Compound, System, Method, Remark, Result
"Si(111), with one Cl on each top Si atom", "etch step (*Si)2SiCl2 + F2(g) → (*Si)SiCl2F + *SiF (F2 breaking the Si-Si back bond; once the site has reacted with 1 Cl2), 1.15 nm² cell", rev-vdW-DF2//r²SCAN+rVV10, not checked against measurements; an adsorbed atom starts beneath the surface; includes the strain of a crowded layer, "pre-reaction adsorption energy, negative for a bound state -0.11 eV; reaction energy relative to the separated reactants, at the most favorable site found -7.37 eV"
α-cristobalite SiO2(101) with 4.9 single silanols per nm², "reaction O-SiMe2(NMe2)* + HCOOH → O-SiMe2(O2CH)* + HNMe2 (co-reactant's ligand exchange; following O-H* + SiMe2(NMe2)2 → O-SiMe2(NMe2)* + HNMe2; the grafted Si is bonded to one O of the surface), 1.63 nm² cell", rev-vdW-DF2//r²SCAN+rVV10, not checked against measurements, "adsorption energy prior to reaction, negative for binding -0.21 eV; net reaction energy including product desorption, from separated reactants to separated products -0.38 eV; product-complex energy relative to the separated reactants (products adsorbed, not yet desorbed) -0.62 eV; desorption energy E_des (gaseous product) 0.24 eV"
Si0.5Ge0.5(100)-2×1 capped with one Cl per dimer atom, "etch step (*Si)2(*SiCl)GeCl + Cl(g) → Ge-Cl-Si, with the radical bridging the two atoms whose bond has parted (Cl• breaking the Ge-Si dimer bond, from the Ge side), reactant-state bonds at one Ge centre: r(Ge–Cl) = 2.16 Å, r(Ge–Si) = 2.40/2.41/2.46 Å, cell area = 1.22 nm²", RPBE//r²SCAN+rVV10, not checked against measurements; one random arrangement of the alloy; without the halogen atom's spin-orbit coupling, "pre-reaction adsorption energy, negative for a bound state -0.10 eV"